densified SiO2 glass, one triplet O2 molecule, at one cell's bottleneck, in a ring of 7 Si and 7 O atoms, centred 1.87 Å from the nearest atom of the undisturbed glass, closest contact O to O 2.36 Å, at the transition state
functional: r2SCAN+rVV10
remark: the glass is a bond-switching model; the search can miss sites where the gas takes an electron or reacts
Bader charge of the molecule: -0.06 e
share of the free molecule's spin that stays on it: 0.97
bond length in the molecule: 1.223 Å
largest displacement of an atom of the glass: 0.49 Å
strain energy of the glass: 0.94 eV